Computed values

With r²SCAN, we obtain for YbBiGeO5 (Pbca) a mean Bader basin volume (Yb) of 12.2 Å³, a mean Bader basin volume (Bi) of 20.1 Å³, a mean Bader basin volume (Ge) of 7.7 Å³ and a mean Bader basin volume (O) of 14.1 Å³.
Calculations on Rb4Y3ScTe8 (R-3m) with r2SCAN+rVV10 yield a mean Bader basin volume (Rb) of 29.5 Å³, a mean Bader basin volume (Y) of 16.6 Å³, a mean Bader basin volume (Sc) of 12.4 Å³ and a mean Bader basin volume (Te) of 49.5 Å³.